| Crystal | System | Functional | Remark | Log10 of the rate of crossing the barrier in s⁻¹ (from the gas at 1 Torr, per free site, 25 °C) | Log10 of the rate of crossing the barrier in s⁻¹ (from the gas at 1 Torr, per free site, 250 °C) | Log10 of the rate of crossing the barrier in s⁻¹ (from the gas at 1 Torr, per free site, 600 °C) | Log10 of the rate constant of crossing the barrier in s⁻¹ (from the adsorbed state, 25 °C) | Log10 of the rate constant of crossing the barrier in s⁻¹ (from the adsorbed state, 250 °C) |
|---|---|---|---|---|---|---|---|---|
| silicon (100) surface in the 2×1 reconstruction with one chlorine atom at each end of every dimer | etch step (*O)(*Si)(*SiCl)SiCl + Cl2(g) → (*O)(*Si)SiCl2 + *SiCl2 (Cl2 breaking the Si-Si dimer bond; O inserted in one of its back bonds), 1.18 nm² cell | transition-state theory on HSE06-D3(BJ)//r2SCAN+rVV10 with a ωB97M-V cluster correction | r2SCAN+rVV10 missed its lab check on barriers; a lower path may exist | -12.3 | -5.9 | -2.4 | -5.1 | 2.2 |